DFT results

* CrB3 (space group R-3m, rhombohedral), keeping the VB3 lattice: HSE06 density of states within about 0.2 eV of the Fermi level 0.237 states/eV per atom
* Ti3Pd2PtGe2Si (space group Amm2, orthorhombic): HSE06 density of states within about 0.2 eV of the Fermi level 0.271 states/eV per atom
* LaCo2Zn2 (space group I4/mmm, tetragonal): r²SCAN density of states within about 0.2 eV of the Fermi level 0.691 states/eV per atom, shear modulus (Hill average) 32.41 GPa, Young's modulus (Hill average) 88.05 GPa, elastic constant C11 154.4 GPa, elastic constant C12 55.48 GPa, elastic constant C13 90.25 GPa
* Ta2WMoN4 (space group P3m1): r²SCAN density of states within about 0.2 eV of the Fermi level 0.294 states/eV per atom